We ran r2SCAN-D4//ωB97X-D3(BJ) on the gas-phase ion-pair formation e⁻ + CFClI2 → CClI2⁺ + F⁻ + e⁻ (remark: not checked against measurements) and found that its 0 K thermochemical threshold energy is 8.51 eV. We ran PBE0-D3(BJ)//ωB97X-D3(BJ) on electron-impact ion-pair formation of Y⁺ and Cl⁻ from gas-phase YCl (remark: not checked against measurements; a ground state's spin is unsure) and found that its 0 K thermochemical threshold energy is 7.85 eV. When C2H6(g) + e⁻ → CH3⁻(g) + CH3(g) (parent molecule: ethane) is calculated with ωB97M-V//ωB97X-D3(BJ) (remark: not checked against measurements), the 0 K thermochemical threshold energy is 3.78 eV. When the gas-phase dissociative electron attachment e⁻ + RuCpMe(CO) → RuMe(CO) + Cp⁻ is calculated with r2SCAN-D4//ωB97X-D3(BJ) (remark: not checked against measurements), the 0 K thermochemical threshold energy is 1.94 eV. We ran B2GP-PLYP-D3(BJ)//ωB97X-D3(BJ) on the gas-phase ion-pair formation e⁻ + W(CO)5(NCMe) → W(CO)5⁻ + MeCN⁺ + e⁻ (NCMe: acetonitrile) (remark: not checked against measurements) and found that its 0 K thermochemical threshold energy is 11.55 eV. When the F-loss channel forming SOF⁻ in DEA to gaseous SOF2 is calculated with r2SCAN-D4//ωB97X-D3(BJ) (remark: not checked against measurements), the 0 K thermochemical threshold energy is 2.80 eV. We ran PBE0-D3(BJ)//ωB97X-D3(BJ) on the gas-phase dissociative ionization e⁻ + Ti(OEt)2 → Ti(OEt) + OEt⁺ (rearranged) + 2 e⁻ (remark: not checked against measurements; a ground state's spin is unsure) and found that its 0 K thermochemical threshold energy is 11.14 eV. We ran PBE0-D3(BJ)//ωB97X-D3(BJ) on the electron-impact fragmentation of SiCl2BrI gas into the cation SiCl2Br⁺ and the atomic anion I⁻ (remark: not checked against measurements) and found that its 0 K thermochemical threshold energy is 7.89 eV.